Calculated properties

[HSE06] CuAuS (Cmcm): cell volume per atom = 19.3 Å³ per atom